Relaxed structures from a DFT study of SiMe3(NHSiMe3) adsorbed on hydroxylated monoclinic HfO2(001), with 7.6 bridging OH per nm²

They can include metastable forms and reference structures, such as a clean host or a free molecule. Learned potentials proposed many of the starting structures, and made any amorphous part.

A slab (C6H35Hf32NO72Si2), relaxed in r2SCAN+rVV10 with the first 36 atoms held:
148
Lattice="10.179 0 0 0 10.3684 0 0 0 35" pbc="T T F"
H 3.292 1.962 5
H 8.381 1.962 5.001
H 3.289 7.146 5
H 8.379 7.145 5
O 3.831 1.323 5.473
O 8.92 1.323 5.473
O 3.829 6.508 5.472
O 8.919 6.507 5.472
H 0.565 0.193 5.641
H 5.654 0.192 5.641
H 0.564 5.377 5.64
H 5.653 5.374 5.643
O 4.339 3.885 5.775
O 9.429 3.885 5.775
O 4.34 9.069 5.774
O 9.429 9.069 5.774
O 1.188 0.791 6.1
O 6.277 0.791 6.099
O 1.187 5.975 6.099
O 6.276 5.973 6.1
Hf 2.993 4.966 6.691
Hf 8.083 4.966 6.691
Hf 2.994 10.15 6.691
Hf 8.083 10.15 6.691
Hf 5.069 2.405 6.925
Hf 10.159 2.406 6.925
Hf 5.069 7.59 6.924
Hf 10.158 7.59 6.924
O 1.733 3.438 7.218
O 6.823 3.437 7.218
O 1.733 8.621 7.218
O 6.823 8.621 7.218
O 3.591 1.225 8.029
O 8.681 1.225 8.029
O 3.591 6.409 8.028
O 8.681 6.409 8.028
O 4.034 3.887 8.311
O 9.124 3.888 8.31
O 4.035 9.072 8.312
O 9.122 9.071 8.314
O 0.814 1.645 8.836
O 5.905 1.643 8.835
O 0.814 6.829 8.835
O 5.903 6.829 8.835
Hf 2.463 2.772 9.202
Hf 7.553 2.772 9.202
Hf 2.463 7.955 9.202
Hf 7.551 7.956 9.204
Hf 4.702 0.217 9.656
Hf 9.79 0.217 9.656
Hf 4.698 5.402 9.655
Hf 9.789 5.402 9.655
O 1.299 4.262 9.943
O 6.388 4.262 9.942
O 1.3 9.444 9.943
O 6.389 9.441 9.952
O 3.132 1.327 10.596
O 8.218 1.326 10.6
O 3.129 6.512 10.598
O 8.218 6.512 10.598
O 3.621 3.84 10.873
O 8.712 3.838 10.87
O 3.626 9.022 10.878
O 8.711 9.024 10.885
O 0.363 0.9 11.53
O 5.452 0.9 11.535
O 0.357 6.086 11.537
O 5.451 6.088 11.534
Hf 2.055 4.949 11.817
Hf 7.148 4.952 11.814
Hf 2.057 10.131 11.819
Hf 7.147 10.133 11.827
Hf 4.282 2.397 12.268
Hf 9.38 2.397 12.268
Hf 4.291 7.585 12.276
Hf 9.377 7.585 12.279
O 0.864 3.502 12.613
O 5.953 3.504 12.612
O 0.866 8.685 12.617
O 5.959 8.687 12.632
O 2.706 1.279 13.165
O 7.803 1.287 13.179
O 2.714 6.465 13.171
O 7.796 6.469 13.176
O 3.171 3.947 13.435
O 8.268 3.952 13.424
O 3.175 9.13 13.441
O 8.267 9.145 13.462
O 4.989 1.763 14.256
O 10.081 1.759 14.262
O 5.002 6.941 14.281
O 10.082 6.952 14.272
Hf 1.673 2.765 14.538
Hf 6.768 2.754 14.513
Hf 1.677 7.947 14.538
Hf 6.767 7.95 14.557
Hf 3.744 0.218 14.791
Hf 8.829 0.226 14.821
Hf 3.738 5.399 14.79
Hf 8.838 5.391 14.783
O 0.503 4.433 15.303
O 5.558 4.397 15.322
O 0.481 9.57 15.312
O 5.565 9.583 15.336
O 7.378 1.232 15.71
O 2.398 1.302 15.707
H 6.203 5.048 15.672
H 1.127 5.059 15.729
O 2.391 6.482 15.72
O 7.489 6.47 15.728
H 6.193 10.244 15.714
H 1.081 10.166 15.803
O 8.04 3.793 15.901
O 2.908 3.856 15.994
O 2.911 9.039 16.003
O 8.018 9.027 16.026
H 8.582 8.356 16.421
H 3.442 3.207 16.46
H 3.455 8.388 16.453
H 9.971 1.752 16.803
H 7.95 3.566 16.848
H 4.97 2.207 17.073
H 9.55 0.287 17.744
H 7.455 1.815 17.681
C 10.064 1.254 17.776
H 0.948 1.074 17.942
H 6.076 5.191 17.869
H 10.117 4.454 18.039
C 4.792 2.079 18.146
H 4.851 1.007 18.355
H 3.774 2.404 18.373
N 7.608 2.49 18.436
C 5.887 4.87 18.895
Si 9.239 2.364 19.03
Si 6.095 3.024 19.106
C 10.04 4.051 19.052
H 4.877 5.187 19.171
H 0.872 4.013 19.466
H 6.587 5.415 19.535
H 9.464 4.76 19.654
C 9.35 1.607 20.735
H 8.84 0.642 20.775
C 5.944 2.636 20.928
H 0.217 1.443 21.006
H 6.105 1.576 21.133
H 4.946 2.901 21.288
H 8.91 2.247 21.502
H 6.662 3.205 21.523

A slab (C6H35Hf32NO72Si2), relaxed in r2SCAN+rVV10 with the first 36 atoms held:
148
Lattice="10.179 0 0 0 10.3684 0 0 0 35" pbc="T T F"
H 3.292 1.962 5
H 8.381 1.962 5.001
H 3.289 7.146 5
H 8.379 7.145 5
O 3.831 1.323 5.473
O 8.92 1.323 5.473
O 3.829 6.508 5.472
O 8.919 6.507 5.472
H 0.565 0.193 5.641
H 5.654 0.192 5.641
H 0.564 5.377 5.64
H 5.653 5.374 5.643
O 4.339 3.885 5.775
O 9.429 3.885 5.775
O 4.34 9.069 5.774
O 9.429 9.069 5.774
O 1.188 0.791 6.1
O 6.277 0.791 6.099
O 1.187 5.975 6.099
O 6.276 5.973 6.1
Hf 2.993 4.966 6.691
Hf 8.083 4.966 6.691
Hf 2.994 10.15 6.691
Hf 8.083 10.15 6.691
Hf 5.069 2.405 6.925
Hf 10.159 2.406 6.925
Hf 5.069 7.59 6.924
Hf 10.158 7.59 6.924
O 1.733 3.438 7.218
O 6.823 3.437 7.218
O 1.733 8.621 7.218
O 6.823 8.621 7.218
O 3.591 1.225 8.029
O 8.681 1.225 8.029
O 3.591 6.409 8.028
O 8.681 6.409 8.028
O 4.032 3.886 8.314
O 9.124 3.887 8.313
O 4.035 9.072 8.31
O 9.124 9.072 8.311
O 0.814 1.644 8.836
O 5.903 1.645 8.836
O 0.815 6.827 8.835
O 5.904 6.828 8.835
Hf 2.462 2.771 9.205
Hf 7.553 2.77 9.203
Hf 2.463 7.956 9.201
Hf 7.552 7.957 9.202
Hf 4.699 0.218 9.656
Hf 9.787 0.218 9.656
Hf 4.7 5.4 9.654
Hf 9.79 5.401 9.655
O 6.388 4.256 9.946
O 1.297 9.445 9.944
O 6.389 9.449 9.942
O 1.298 4.256 9.952
O 3.128 1.328 10.6
O 8.218 1.327 10.6
O 3.129 6.51 10.595
O 8.221 6.511 10.595
O 3.622 3.839 10.885
O 8.715 3.837 10.88
O 3.622 9.023 10.869
O 8.711 9.024 10.874
O 0.361 0.904 11.537
O 5.446 0.902 11.542
O 0.362 6.086 11.534
O 5.452 6.082 11.527
Hf 2.055 4.948 11.825
Hf 7.145 4.946 11.819
Hf 2.058 10.134 11.815
Hf 7.144 10.133 11.819
Hf 4.286 2.403 12.282
Hf 9.378 2.4 12.279
Hf 4.292 7.58 12.263
Hf 9.374 7.583 12.268
O 0.864 3.506 12.636
O 5.948 3.509 12.63
O 0.864 8.69 12.616
O 5.961 8.676 12.604
O 2.706 1.283 13.18
O 7.798 1.281 13.175
O 2.715 6.471 13.168
O 7.799 6.461 13.164
O 8.26 3.943 13.441
O 3.183 9.133 13.424
O 8.262 9.129 13.437
O 3.172 3.957 13.457
O 4.985 1.779 14.283
O 10.088 1.759 14.287
O 4.998 6.937 14.254
O 10.08 6.946 14.257
Hf 1.681 7.937 14.519
Hf 6.766 7.94 14.534
Hf 1.677 2.765 14.56
Hf 6.761 2.768 14.55
Hf 3.745 0.207 14.782
Hf 8.823 0.213 14.791
Hf 3.74 5.409 14.808
Hf 8.842 5.396 14.786
O 0.484 4.402 15.344
O 5.571 4.402 15.347
O 0.461 9.586 15.331
O 5.599 9.617 15.264
O 2.4 1.287 15.736
O 7.477 1.296 15.727
H 1.116 5.069 15.706
O 2.302 6.415 15.693
O 7.498 6.475 15.709
H 1.105 10.232 15.69
H 6.208 10.239 15.715
H 6.186 5.016 15.799
O 2.939 8.981 15.903
O 2.938 3.844 16.021
O 8.013 3.851 16.004
O 7.993 9.031 16.001
H 3.514 3.184 16.416
H 8.562 3.195 16.44
H 8.555 8.384 16.44
H 4.725 7.4 16.771
H 2.804 8.812 16.861
H 0.204 7.333 17.136
H 4.563 0.209 17.747
H 6.129 7.031 17.786
C 5.04 7.111 17.778
H 4.624 6.127 18.008
H 2.326 5.407 18.079
C 10.129 7.61 18.163
H 9.779 8.646 18.162
H 6.168 10.044 18.239
H 9.305 6.973 18.495
C 5.124 10.102 18.557
N 2.684 8.552 18.75
H 2.372 9.509 18.894
Si 4.423 8.414 18.959
C 2.088 5.662 19.114
Si 1.455 7.406 19.256
H 5.071 0.403 19.42
H 1.304 4.978 19.452
H 2.968 5.474 19.733
C 4.898 7.956 20.71
H 5.985 7.917 20.813
H 4.507 6.977 20.997
C 0.952 7.767 21.023
H 0.581 8.789 21.132
H 0.157 7.093 21.354
H 4.522 8.689 21.428
H 1.796 7.647 21.707

A slab (C6H35Hf32NO72Si2), relaxed in r2SCAN+rVV10 with the first 36 atoms held:
148
Lattice="10.179 0 0 0 10.3684 0 0 0 35" pbc="T T F"
H 3.292 1.962 5
H 8.381 1.962 5.001
H 3.289 7.146 5
H 8.379 7.145 5
O 3.831 1.323 5.473
O 8.92 1.323 5.473
O 3.829 6.508 5.472
O 8.919 6.507 5.472
H 0.565 0.193 5.641
H 5.654 0.192 5.641
H 0.564 5.377 5.64
H 5.653 5.374 5.643
O 4.339 3.885 5.775
O 9.429 3.885 5.775
O 4.34 9.069 5.774
O 9.429 9.069 5.774
O 1.188 0.791 6.1
O 6.277 0.791 6.099
O 1.187 5.975 6.099
O 6.276 5.973 6.1
Hf 2.993 4.966 6.691
Hf 8.083 4.966 6.691
Hf 2.994 10.15 6.691
Hf 8.083 10.15 6.691
Hf 5.069 2.405 6.925
Hf 10.159 2.406 6.925
Hf 5.069 7.59 6.924
Hf 10.158 7.59 6.924
O 1.733 3.438 7.218
O 6.823 3.437 7.218
O 1.733 8.621 7.218
O 6.823 8.621 7.218
O 3.591 1.225 8.029
O 8.681 1.225 8.029
O 3.591 6.409 8.028
O 8.681 6.409 8.028
O 4.034 3.887 8.311
O 9.124 3.888 8.31
O 4.035 9.071 8.312
O 9.122 9.071 8.314
O 0.814 1.644 8.836
O 5.905 1.642 8.835
O 0.814 6.829 8.835
O 5.903 6.829 8.835
Hf 2.463 2.772 9.201
Hf 7.553 2.772 9.202
Hf 2.463 7.955 9.202
Hf 7.551 7.955 9.204
Hf 4.701 0.216 9.656
Hf 9.789 0.217 9.655
Hf 4.698 5.402 9.655
Hf 9.788 5.402 9.655
O 1.298 4.262 9.943
O 6.388 4.261 9.942
O 1.3 9.444 9.943
O 6.388 9.441 9.952
O 3.131 1.326 10.595
O 8.218 1.325 10.6
O 3.128 6.511 10.598
O 8.217 6.511 10.598
O 3.621 3.839 10.873
O 8.712 3.837 10.87
O 3.625 9.021 10.879
O 8.711 9.023 10.885
O 0.362 0.899 11.53
O 5.452 0.899 11.535
O 0.357 6.085 11.537
O 5.45 6.087 11.535
Hf 2.054 4.948 11.817
Hf 7.147 4.951 11.814
Hf 2.056 10.13 11.819
Hf 7.146 10.132 11.826
Hf 4.281 2.396 12.268
Hf 9.379 2.396 12.267
Hf 4.29 7.584 12.276
Hf 9.376 7.584 12.279
O 0.862 3.501 12.614
O 5.952 3.502 12.611
O 0.865 8.684 12.617
O 5.958 8.685 12.631
O 2.705 1.279 13.165
O 7.802 1.285 13.177
O 2.713 6.464 13.171
O 7.796 6.467 13.176
O 3.17 3.946 13.435
O 8.268 3.95 13.424
O 3.174 9.13 13.442
O 8.267 9.143 13.46
O 4.987 1.762 14.256
O 10.079 1.758 14.261
O 5.001 6.938 14.281
O 10.081 6.951 14.273
Hf 1.67 2.763 14.538
Hf 6.766 2.752 14.511
Hf 1.676 7.945 14.539
Hf 6.765 7.948 14.556
Hf 3.741 0.217 14.794
Hf 8.829 0.223 14.819
Hf 3.737 5.396 14.79
Hf 8.837 5.389 14.784
O 0.503 4.431 15.305
O 5.558 4.395 15.321
O 0.48 9.569 15.312
O 5.563 9.579 15.335
O 7.375 1.228 15.705
O 2.386 1.295 15.704
H 6.204 5.047 15.669
H 1.126 5.058 15.731
O 2.388 6.478 15.721
O 7.487 6.467 15.728
H 6.191 10.241 15.714
H 1.081 10.172 15.795
O 8.037 3.79 15.901
O 2.911 3.85 15.995
O 2.91 9.036 16.004
O 8.017 9.025 16.025
H 8.58 8.355 16.422
H 3.448 3.203 16.459
H 3.454 8.385 16.453
H 9.957 1.748 16.813
H 7.925 3.576 16.849
H 4.95 2.076 17.009
H 7.44 1.797 17.635
H 9.544 0.277 17.747
C 10.042 1.251 17.787
H 5.846 5.054 17.867
H 0.926 1.087 17.968
H 10.067 4.434 18.033
C 4.77 1.901 18.076
H 4.888 0.828 18.25
H 3.732 2.16 18.297
N 7.556 2.444 18.421
C 5.7 4.721 18.897
Si 9.183 2.35 19.03
Si 6.009 2.887 19.078
C 9.963 4.047 19.051
H 4.68 4.982 19.195
H 0.782 4.027 19.495
H 6.384 5.299 19.524
H 9.36 4.758 19.622
C 9.287 1.603 20.74
H 8.796 0.628 20.778
C 5.848 2.452 20.888
H 0.155 1.46 21.024
H 6.055 1.396 21.073
H 4.832 2.661 21.235
H 8.827 2.238 21.499
H 6.527 3.04 21.509

A slab (C6H35Hf32NO72Si2), relaxed in r2SCAN+rVV10 with the first 36 atoms held:
148
Lattice="10.179 0 0 0 10.3684 0 0 0 35" pbc="T T F"
H 3.292 1.962 5
H 8.381 1.962 5.001
H 3.289 7.146 5
H 8.379 7.145 5
O 3.831 1.323 5.473
O 8.92 1.323 5.473
O 3.829 6.508 5.472
O 8.919 6.507 5.472
H 0.565 0.193 5.641
H 5.654 0.192 5.641
H 0.564 5.377 5.64
H 5.653 5.374 5.643
O 4.339 3.885 5.775
O 9.429 3.885 5.775
O 4.34 9.069 5.774
O 9.429 9.069 5.774
O 1.188 0.791 6.1
O 6.277 0.791 6.099
O 1.187 5.975 6.099
O 6.276 5.973 6.1
Hf 2.993 4.966 6.691
Hf 8.083 4.966 6.691
Hf 2.994 10.15 6.691
Hf 8.083 10.15 6.691
Hf 5.069 2.405 6.925
Hf 10.159 2.406 6.925
Hf 5.069 7.59 6.924
Hf 10.158 7.59 6.924
O 1.733 3.438 7.218
O 6.823 3.437 7.218
O 1.733 8.621 7.218
O 6.823 8.621 7.218
O 3.591 1.225 8.029
O 8.681 1.225 8.029
O 3.591 6.409 8.028
O 8.681 6.409 8.028
O 4.032 3.886 8.314
O 9.124 3.887 8.313
O 4.035 9.072 8.31
O 9.124 9.072 8.311
O 0.814 1.644 8.836
O 5.904 1.644 8.836
O 0.815 6.827 8.835
O 5.904 6.828 8.834
Hf 2.462 2.771 9.205
Hf 7.553 2.77 9.203
Hf 2.463 7.956 9.201
Hf 7.552 7.956 9.201
Hf 4.698 0.218 9.656
Hf 9.788 0.218 9.656
Hf 4.7 5.4 9.654
Hf 9.791 5.401 9.655
O 6.388 4.256 9.945
O 1.298 9.445 9.944
O 6.388 9.447 9.943
O 1.298 4.256 9.952
O 3.128 1.328 10.601
O 8.219 1.327 10.599
O 3.13 6.51 10.596
O 8.221 6.51 10.595
O 3.622 3.839 10.886
O 8.715 3.837 10.88
O 3.622 9.023 10.87
O 8.711 9.024 10.873
O 0.361 0.904 11.537
O 5.446 0.903 11.54
O 0.363 6.085 11.534
O 5.453 6.082 11.526
Hf 2.056 4.948 11.826
Hf 7.144 4.944 11.818
Hf 2.057 10.134 11.816
Hf 7.144 10.133 11.818
Hf 4.285 2.401 12.282
Hf 9.379 2.4 12.278
Hf 4.292 7.58 12.264
Hf 9.373 7.581 12.267
O 0.866 3.504 12.635
O 5.949 3.507 12.628
O 0.863 8.689 12.614
O 5.958 8.68 12.608
O 2.706 1.282 13.181
O 7.8 1.28 13.174
O 2.716 6.471 13.168
O 7.797 6.461 13.163
O 8.26 3.942 13.441
O 3.181 9.133 13.426
O 8.262 9.128 13.436
O 3.174 3.958 13.46
O 4.987 1.772 14.281
O 10.09 1.759 14.286
O 4.998 6.937 14.253
O 10.078 6.946 14.254
Hf 6.761 2.765 14.547
Hf 1.678 7.936 14.517
Hf 6.767 7.941 14.535
Hf 1.678 2.764 14.561
Hf 3.746 0.203 14.785
Hf 8.825 0.213 14.79
Hf 3.74 5.411 14.812
Hf 8.84 5.396 14.785
O 0.482 4.402 15.341
O 5.57 4.394 15.342
O 0.463 9.586 15.328
O 5.597 9.611 15.278
O 2.403 1.287 15.737
O 7.479 1.296 15.725
H 1.115 5.075 15.695
O 2.29 6.411 15.689
O 7.498 6.477 15.709
H 1.107 10.229 15.694
H 6.209 10.232 15.726
H 6.181 5.003 15.804
O 2.941 8.973 15.908
O 2.936 3.844 16.024
O 8.01 3.851 16.004
O 7.997 9.032 15.999
H 3.512 3.183 16.416
H 8.561 3.195 16.439
H 8.557 8.385 16.44
H 4.696 7.276 16.745
H 2.817 8.779 16.861
H 0.176 7.331 17.11
C 4.968 6.904 17.738
H 6.048 6.744 17.759
H 4.709 10.362 17.82
H 4.471 5.945 17.908
H 2.203 5.304 18.033
C 10.104 7.606 18.139
H 9.799 8.656 18.147
H 6.265 9.743 18.356
H 9.249 7.001 18.455
C 5.215 9.846 18.641
N 2.692 8.422 18.769
Si 4.419 8.186 18.975
H 2.43 9.387 18.954
C 1.965 5.553 19.07
Si 1.41 7.321 19.239
H 1.146 4.9 19.386
H 5.164 0.127 19.519
H 2.828 5.312 19.694
C 4.867 7.63 20.705
H 5.951 7.529 20.805
H 4.425 6.664 20.956
C 0.906 7.67 21.009
H 0.58 8.705 21.134
H 0.08 7.026 21.319
H 4.532 8.354 21.452
H 1.738 7.5 21.697
